PBEsol gives tetragonal Li₂TiF₆ [P4₂/mnm] (external pressure of 6 GPa) a lowest q = 0 optical phonon frequency ν_opt (minus sign if imaginary) of 31.69 1/cm, an average high-frequency dielectric constant of 2.595, a static refractive index n(0) averaged over directions of 1.611 and a birefringence Δn (ne − no) of 0.026. PET-OMat-S (machine-learned potential) gives Ba2FeIr4Ge3 [P-4m2] a lowest q = 0 optical phonon frequency ν_opt (minus sign if imaginary) of 57.78 1/cm. LDA gives cubic CoPdAs [F-43m] a lowest q = 0 optical phonon frequency ν_opt (minus sign if imaginary) of 206.8 1/cm. MACE-MPA-0 (machine-learned potential) predicts that TaAu5 [Cmmm] (remark: doubtful: it relaxed to a cell whose proportions differ from the given one's by over 8%) has a lowest q = 0 optical phonon frequency ν_opt (minus sign if imaginary) of 34.97 1/cm. EAM (force field) predicts that rhombohedral Ni₂AuAl₄ [R-3m] has a lowest q = 0 optical phonon frequency ν_opt (minus sign if imaginary) of 74.34 1/cm. MACE-MPA-0+D3(BJ) (machine-learned potential) gives Ca2BiTaO6 [Amm2] a lowest q = 0 optical phonon frequency ν_opt (minus sign if imaginary) of -45.20 1/cm. r²SCAN+D3(BJ) predicts that monoclinic C₂₂H₁₄N₂ [P2₁/c] (external pressure of 4.5 GPa) has a lowest q = 0 optical phonon frequency ν_opt (minus sign if imaginary) of 59.73 1/cm. PET-OMat-S (machine-learned potential) gives monoclinic Zr₂Ir₂Cu [C2/c] a lowest q = 0 optical phonon frequency ν_opt (minus sign if imaginary) of 45.63 1/cm.